First-principles data

Calculations on a sheet of BiCl3 (+2.4% biaxial strain in its plane) with PBEsol+D3 yield a calculated lowest direct bandgap of 3.291 eV.